DFT results

Q: What does r²SCAN give for the WB₄ (101̄1) surface (space group No. 194)?
A: The work function is 5.11 eV.

Task: estimate the r²SCAN+rVV10 result for the Ba₆Ag₂Zn (021) surface (space group No. 69).
Answer: work function 2.60 eV

Task: estimate the PBEsol result for the C40 NbSi₂ (101̄0) surface.
Answer: work function 3.98 eV
Experiment gives NbSi2 (P6222) a work function of 4.18 eV (298 K).

Task: estimate the r²SCAN result for the Mg₂Ga₄Sn (100) surface (space group No. 139).
Answer: work function 4.34 eV

Q: What does PBEsol give for the Nb₂ReB₂ (201) surface (space group No. 127)?
A: The work function is 4.65 eV.

Q: What does r²SCAN give for the (101) surface of Mg4Hg2Si (space group P4/mmm)?
A: The work function is 3.57 eV.

Q: What does r²SCAN give for the TaN (101̄1) surface (space group No. 189)?
A: The work function is 4.01 eV.
When TaN (phase not stated) is measured, the work function is 4.3 eV (film, approximate, gate metal).

Q: What does r²SCAN+rVV10 give for the (201) surface of Po5Te4I (space group C2/m)?
A: The work function is 4.87 eV.

Task: estimate the r²SCAN result for the In₃SeS₃ (110) surface (space group No. 217).
Answer: work function 4.40 eV

Q: What does r²SCAN give for the LaS (101̄0) surface (space group No. 194)?
A: The work function is 3.12 eV.
In the lab, LaS (phase not stated) shows a work function of 4.15 eV (1700 K, thermionic emission).

Task: estimate the r²SCAN result for the CaMnB₄ (100) surface (space group No. 123).
Answer: work function 1.95 eV

Task: estimate the r²SCAN+rVV10 result for the Al₂Ge₇Se (001) surface (space group No. 119).
Answer: work function 4.70 eV